formula  theory  remark  ε_d − E_F of surface-layer Ti [eV]
TiN(111), with a full layer of O in the places of the next N, and H on one O in three  r2SCAN+rVV10  an idealized termination  0.75